DFT results

Q: What does vdW-DF-cx give for ZnPt4Ir2La2 in C2/m, monoclinic (remark: doubtful: it includes the strain energy of another functional's geometry)?
A: The mixing energy relative to La2Pt6Zn and La2Ir6Zn in the P-3m1 structure is 54.96 meV atom⁻¹.

Task: estimate the HSE06 result for the (11-20) surface plane of Al3GaN3As in P3m1, trigonal (4.9 Å film).
Answer: computed minimum direct band gap 1.871 eV

Q: What does r2SCAN give for Zn3PdY3Si2 in P31m, trigonal?
A: The a-axis length is 6.864 Å and the lattice constant c is 4.229 Å.

Q: What does AM05 give for PbBrI in P-62m, hexagonal?
A: The computed band gap E_g is 1.63 eV.

Q: What does HSE06 give for the (010) surface of CdHg4ZnS6 in Cm (18.4 Å film)?
A: The VBM depth below vacuum is 6.33 eV.

Task: estimate the LDA result for the point defect V_Ru^{0} in RuCrTa2 in Fm-3m, cubic (32-atom cell, from the pure elements).
Answer: formation enthalpy 2.79 eV

Q: What does r²SCAN+D3(BJ) give for ZrCl2Br2 in P2/c, monoclinic?
A: The density is 3.521 g/cm³, the avg. NN distance r_NN is 2.484 Å, the a-axis length is 6.320 Å, the length of lattice vector b is 7.958 Å, the lattice constant c is 6.218 Å and the conventional unit cell angle β is 103.8 degrees.

Task: estimate the PBEsol result for the (001) surface plane of potassium hexabromoiridate in C2/m, monoclinic (11.9 Å film).
Answer: γ_surf 0.08 J/m2

Task: estimate the PET-OMAD-S (machine-learned potential) result for the point defect Pb_Si (site 1 of 3) in Ir3Y2Si5 in C2/c, monoclinic (1 in 20).
Answer: substitution energy 2.76 eV

Task: estimate the PBEsol+DMFT result for MoW3 in Fm-3m, cubic.
Answer: maximum dynamically screened moment of a d shell in the paramagnetic state 0.066 μB and max. instantaneous d moment 1.712 μB

Q: What does r2SCAN give for Pd3PtP in C2/m, monoclinic?
A: The atomic volume is 15.2 Å3/atom.

Task: estimate the TASK result for the point defect Li_Mg (site 2 of 3) in Zn3Mg5O8 in P2/m, monoclinic (1 in 10).
Answer: computed largest gap near E_F 4.835 eV and computed electronic gap between occupied and empty levels 0.000 eV

Task: estimate the r2SCAN result for the (110) surface plane of ZnAgTi4 in P4/mmm, tetragonal (4.2 Å film).
Answer: work function Φ 4.10 eV

Task: estimate the MACE-MPA-0 (machine-learned potential) result for the (110) surface plane of HfSeTe in F-43m, cubic (11.0 Å film).
Answer: γ_surf 0.32 J/m2

When undoped Ga2O3 (C2/m) is measured, the band gap is 4.9 eV (bulk).
Task: estimate the HSE06 result for the point defect P_Ga (6-fold site) in monoclinic gallia (1 in 16) (remark: doubtful).
Answer: computed largest gap near E_F 2.214 eV

Task: estimate the r2SCAN result for the point defect S_Se (site 2 of 6) in Cd2MgSe3 in Cm, monoclinic (1 in 12).
Answer: substitution energy -0.16 eV

Q: What does r2SCAN give for the point defect Re_Mn in B2 PdMn in Pm-3m, cubic (1 in 16) (remark: doubtful)?
A: The net spin magnetic moment per cell is 1.064 μB.

Q: What does r2SCAN give for the point defect Ni_V in alpha-VSr2O4 (1 in 5)?
A: The density of states N(E) averaged over approximately E_F ± 0.4 eV is 0.181 states/eV per atom, the spin polarization near the Fermi level is 93.76 %, the net spin magnetic moment per cell is 4 μB and the highest spin magnetic moment among all atomic sites is 1.634 μB.

Task: estimate the PBEsol result for the point defect Ga_Zn (site 1 of 2) in monoclinic zinc diarsenide (1 in 16) (remark: doubtful).
Answer: substitution energy 0.20 eV

Q: What does HSE06 give for CdK2P2O7 in C2/c, monoclinic (remark: doubtful: it includes the strain energy of another functional's geometry)?
A: The formation energy from the elements is -2.27 eV/atom.

Q: What does MVS give for the (100) surface of RuPtNi2 in I-4m2 (7.3 Å film)?
A: The density of states N(E) averaged over approximately E_F ± 0.2 eV is 1.707 states/eV per atom.

Q: What does PBEsol give for the (001) surface plane of cobalt diselenide in Fd-3m, cubic (4.8 Å film)?
A: The γ_surf is 0.41 J/m2.

Q: What does HSE06 give for the (110) surface of MgHf2Zr in P4mm (4.4 Å film)?
A: The work function Φ is 3.67 eV.

Q: What does PET-OMat-S+D3(BJ) (machine-learned potential) give for ScY5N6 in C2/m, monoclinic (remark: without LO-TO splitting)?
A: The highest-frequency Γ mode without LO–TO splitting is 577 cm^-1.